DFT results

trigonal RuNi3Cu2 [P3m1, #156], (11-20) face, 7.6 Å thick layer by r2SCAN meta-GGA => average DOS within approximately ±0.2 eV of the Fermi level 0.832 states/eV per atom, DOS spin polarization near EF -37.95 %, largest local magnetic moment (spin contribution) 1.513 μB
monoclinic TiPd4Au3 [C2/m, #12], copper replacing gold (next to 4 Au and 8 Pd), 1/12 substitution by DFT (PBEsol) => substitution energy E_sub 0.12 eV
tetragonal MnFe2Al3 [P4/mmm, #123], (101) face, 10.8 Å thick layer by r2SCAN meta-GGA (remark: doubtful) => vacuum work function 4.20 eV
cubic Sr2TiOsO6 [Fm-3m, #225], neutral missing strontium atom, 40-atom supercell, elemental reference states by HSE06 hybrid DFT (remark: doubtful: it includes the strain energy of another functional's geometry) => defect formation energy 5.48 eV
hexagonal Co3PdNi2 [P-6m2, #187], (11-20) face, 5.1 Å thick layer by HSE06 hybrid DFT (remark: doubtful: it includes the strain energy of another functional's geometry) => surface energy per unit area 1.15 J m-2
monoclinic Bi2Ge2O7 [C2/m, #12], (110) face, 17.0 Å thick layer by r2SCAN meta-GGA => electron affinity 3.72 eV
tetragonal Co4PdAl5 [P4/mmm, #123], (110) face, 7.9 Å thick layer by r2SCAN meta-GGA => average DOS within approximately ±0.2 eV of the Fermi level 0.688 states/eV per atom
SrRuNiSi2 [I-4m2] by r2SCAN meta-GGA => cell parameter a 4.018 Å, c 10.83 Å, calculated density 5.766 g cm⁻³, mean nearest-neighbour (NN) spacing 2.512 Å, shortest nearest-neighbor distance 2.335 Å
tetragonal La2Hf2O5Se2 [I4/mmm, #139], (101) face, 12.0 Å thick layer by DFT (PBEsol) => calculated E_gap 1.66 eV
Mg2AgAlSe4 [I-42m], (100) surface, 5.9 Å film by HSE06 hybrid DFT => E_vac − E_VBM 6.39 eV
tetragonal CdSe [P42/mnm, #136], (001) face, 10.8 Å thick layer by DFT-LDA => calculated E_gap 1.01 eV; vs lab value: bulk CdSe (wurtzite, P63mc): band gap = 1.73 eV
tetragonal Zr4TaC4 [I4/m, #87], (100) face, 3.6 Å thick layer by r2SCAN meta-GGA => vacuum work function 3.17 eV